DFT results

cubic Al6Yb4PoO12 (#217); r2SCAN meta-GGA; EFG asymmetry (O): 0.49; magnitude of e²qQ/h at the O site: 1.50 MHz; highest O NQR frequency: 0.433 MHz
K4GeO4 (P-1); r2SCAN meta-GGA; mean Bader basin volume V_Bader of K: 20.0 Å^3; mean Bader basin volume V_Bader of Ge: 8.6 Å^3; mean Bader basin volume V_Bader of O: 18.7 Å^3
orthorhombic IrMnGe (#62); r2SCAN meta-GGA; formation energy from the elements: -0.41 eV per atom
tetragonal MgSc2Y (#123); r2SCAN meta-GGA; C_abs/V of a small sphere in water (400–700 nm): 23 μm²/μm³; C_abs/V of a small sphere in water (700–1350 nm): 6.2 μm²/μm³
rhombohedral VTi3Se8 (#166); r²SCAN+rVV10; ⟨q_Bader⟩(Ti): 1.70 e; ⟨q_Bader⟩(V): 1.43 e; ⟨q_Bader⟩(Se): -0.81 e
orthorhombic Bi3GaBa (#31); r²SCAN+rVV10; real part of the dielectric constant at a wavelength of 633 nm: -0.12; imaginary part of the relative permittivity at 633 nm: 15
YZrTe4 (P2/m); r²SCAN+rVV10; yttrium 4d occupation number per atom: 2.0; zirconium 4d occupation number per atom: 2.8; tellurium 5s occupation number per atom: 1.8; occupied Te 5s band center relative to the Fermi level: -10.30 eV; tellurium 5p occupation number per atom: 4.4; occupied Te 5p band center relative to the Fermi level: -1.83 eV
monoclinic GaHTe (#8); r²SCAN+rVV10; formation energy from the elements: -0.26 eV per atom
monoclinic VTiNaO5 (#15); r2SCAN meta-GGA; titanium 3d occupation number per atom: 1.9; titanium 3d band centre (filled states only, valence band top at zero): -2.93 eV; vanadium 3d occupation number per atom: 2.9; vanadium 3d band centre (filled states only, valence band top at zero): -3.44 eV; oxygen 2p occupation number per atom: 4.8; oxygen 2p band centre (filled states only, valence band top at zero): -2.19 eV
Ba2Sn2As2P (C2/m); r²SCAN+rVV10; C_abs/V of a small sphere in water (400–700 nm): 8.9 μm²/μm³; C_abs/V of a small sphere in water (700–1350 nm): 3.7 μm²/μm³
monoclinic C2H8Cl5Hg2N (#14); r²SCAN+rVV10; volume per atom: 15.1 Å³/atom
tetragonal Ru2VSc (#123); r2SCAN meta-GGA; bulk elastic modulus: 202 GPa
alpha-technetium(III) chloride; HSE06 hybrid DFT; calculated smallest direct band-gap energy Eg,dir: 1.71 eV
hexagonal Sn2Ca3S7 (#173); r²SCAN+rVV10; elastic constant C11: 64.3 GPa; elastic constant C12: 33.0 GPa; elastic constant C13: 30.7 GPa; elastic constant C33: 112 GPa; elastic constant C44: 21.3 GPa
Y4AgIn (P4/mmm); r2SCAN meta-GGA; plasma frequency ωp: 3.13 eV; square root of the mean-square Fermi velocity: 3.92 ×10⁵ m/s; resistivity–mean free path product (ρλ): 20.8 ×10⁻¹⁶ Ω m²; ħω_p,min: 2.25 eV; largest principal plasma frequency: 3.49 eV; product of bulk resistivity and mean free path (ρ0λ) along the optimal axis: 17.1 ×10⁻¹⁶ Ω m²
orthorhombic Ba2GeSi (#38); r2SCAN meta-GGA; Ba 5d PDOS at EF (states/eV/Ba atom): 0.30; Ge 4s PDOS at EF (states/eV/Ge atom): 0.017; Ge 4p PDOS at EF (states/eV/Ge atom): 0.098; Si 3p PDOS at EF (states/eV/Si atom): 0.097